Calculated properties

rev-vdW-DF2 run on Pt_6 cluster adsorbed on a freestanding MoS2 monolayer with a top-side S vacancy concentration of 1/16, without surface reaction (remark: the same calculation in r2SCAN+rVV10 missed its lab check; the flat form isn't level) finished: energy of the heaped or upright form less the flat-lying form = -1.91 eV
r2SCAN+rVV10 run on adsorbed silver cluster of 3 atoms on clean TiN(100), without surface reaction (remark: this method missed its lab check) finished: energy of the heaped or upright form less the flat-lying form = 0.60 eV
PBEsol run on Au_5 on the α-cristobalite SiO2(101) surface, surface F concentration 4.9 nm⁻², without surface reaction (remark: the same calculation in r2SCAN+rVV10 missed its lab check; the flat form isn't level) finished: energy of the heaped or upright form less the flat-lying form = 0.00 eV
RPBE run on Mn_3 cluster on the clean distorted cubic TaN(100) surface, without surface reaction (remark: the same calculation in r2SCAN+rVV10 missed its lab check; a much lower form may have been missed; rests on an intact structure that is metastable against reacting with the surface; a soft, vacancy-free slab, unlike the real crystal) finished: energy of the heaped or upright form less the flat-lying form = 1.99 eV
rev-vdW-DF2 run on a 2-atom W cluster on hydroxylated α-Al2O3(0001), with 15.3 bridging OH per nm², unreacted with the surface (remark: the same calculation in r2SCAN+rVV10 missed its lab check; may include a change of the surface itself; rests on an intact structure that is metastable against reacting with the surface; the flat form isn't level) finished: energy of the heaped or upright form less the flat-lying form = -0.01 eV
r2SCAN+rVV10 run on a 5-atom Mo cluster on bare Si(100), with buckled dimers (p(2×2)), unreacted with the surface (remark: this method missed its lab check; an atom lies within the surface; rests on an intact structure that is metastable against reacting with the surface; the flat form isn't level) finished: energy of the heaped or upright form less the flat-lying form = -0.06 eV
rev-vdW-DF2 run on Ti_2 cluster on graphene, without surface reaction (remark: the same calculation in r2SCAN+rVV10 missed its lab check) finished: energy of the heaped or upright form less the flat-lying form = 1.32 eV
RPBE run on 5-atom Pd nucleus on a Cu(100) substrate, without surface reaction (remark: the same calculation in r2SCAN+rVV10 missed its lab check; a larger cell may hold a lower, longer shape; rests on an intact structure that is metastable against reacting with the surface) finished: energy of the heaped or upright form less the flat-lying form = 0.66 eV
PBEsol run on W_4 on bare β-Mo2N-type tetragonal W2N(001), without surface reaction (remark: the same calculation in r2SCAN+rVV10 missed its lab check; rests on an intact structure that is metastable against reacting with the surface; the surface is metastable, as it has a lower form) finished: energy of the heaped or upright form less the flat-lying form = 1.43 eV
RPBE run on a 6-atom Rh cluster on Ru(0001), unreacted with the surface (remark: the same calculation in r2SCAN+rVV10 missed its lab check) finished: energy of the heaped or upright form less the flat-lying form = 1.38 eV
rev-vdW-DF2 run on a 6-atom W cluster on bare MgO(100), unreacted with the surface (remark: the same calculation in r2SCAN+rVV10 missed its lab check; the flat form isn't level) finished: energy of the heaped or upright form less the flat-lying form = -2.38 eV
HSE06+D3(BJ)//r2SCAN+rVV10 run on 6-atom Au cluster on the bare m-HfO2(-111) surface, without surface reaction (remark: the same calculation in r2SCAN+rVV10 missed its lab check; rests on an intact structure that is metastable against reacting with the surface; the flat form isn't level) finished: energy of the heaped or upright form less the flat-lying form = -0.32 eV
r2SCAN+rVV10 run on Ag_6 cluster supported on a WS2 monolayer, without surface reaction (remark: this method missed its lab check; the flat form isn't level) finished: energy of the heaped or upright form less the flat-lying form = -0.24 eV